DFT results

r2SCAN gives La3Au2In4 (C2/m) a 44 component of the elastic stiffness tensor in Voigt notation of 38.8 GPa, a 55 component of the elastic stiffness tensor in Voigt notation of 32.9 GPa, a 66 component of the elastic stiffness tensor in Voigt notation of 38.1 GPa, a 15 component of the elastic stiffness tensor in Voigt notation of -7.1 GPa, a 25 component of the elastic stiffness tensor in Voigt notation of -8.5 GPa and a 35 component of the elastic stiffness tensor in Voigt notation of -12.6 GPa.